Computed values

Calculations on aqueous-phase [In(C₂H₄N₄)(H₂O)₅]3+ (octahedral, singlet, ligand bound by 1 ring N, protonated at ring N; ligand, in any protonation state: 3-amino-1,2,4-triazole) with B3LYP-D4/C-PCM with no outer waters yield an In–N(ring) distance of 2.168 angstrom, a min. In–water bond length of 2.201 angstrom and a largest In–Ow bond distance of 2.222 angstrom.